{"compound": "alpha-cristobalite SiO2 (101) surface carrying 4.9 × 10¹⁴ single silanols/cm²", "system": "band of the O-H stretch of weakly hydrogen-bonded OH bonded to Si (the higher in wavenumber of 2 such; one mode per cell) at the reacting site before the step O-HfI3* + H → O-HfI2* + HI (earlier: HfI4 binds at O-H and loses I as HI), 1.6 nm² cell", "method": "r2SCAN+rVV10", "mean length of the stretching bonds [Å]": 0.966, "Cartesian force constant between the bond's two atoms (along the bond) [eV/Å²]": 47.2, "hydrogen-bond length from H to I [Å]": 2.76}